1. a free-standing (100) film of 6 cation layers cut from monoclinic (P21/c) ZrO2, bare: r2SCAN+rVV10 (remark: not checked against measurements) σ_surf along the 5.23 Å cell vector (tension-positive convention) 0.71 N/m, surface stress σs perpendicular to the 5.23 Å cell vector (negative if compressive) -0.63 N/m, magnitude of the shear component of the surface stress along the 5.23 Å axis 0.00 N/m